shorted thin-film capacitor of wurtzite-structured Al0.75Y0.25N(0001) with N-terminated ZrN(111) as top and bottom electrodes, t = 8 cation layers, cation-ordered alloy (minority species in zigzag chains), ZrN (B1) strained to lattice-match the film, monodomain state | r2SCAN+rVV10 (remark: not checked against measurements) | minimum in-plane principal strain applied to the electrode to match the film (positive for tension): -0.6 % | maximum in-plane principal strain applied to the electrode to match the film (positive for tension): 3.3 %
shorted FeCAP made of (001)-oriented Pca21 HfO2 and Mo(110) electrodes, 10 cation monolayers, bcc molybdenum epitaxially strained to the film, atomically sharp interfaces, single domain, P measured from cubic fluorite | r2SCAN+rVV10 (remark: not checked against measurements) | minimum in-plane principal strain applied to the electrode to match the film (positive for tension): 0.3 % | maximum in-plane principal strain applied to the electrode to match the film (positive for tension): 2.1 %